{"compound": "VAl4", "space_group": "#87", "method": "r²SCAN", "average volume per atom [Å^3/atom]": 15}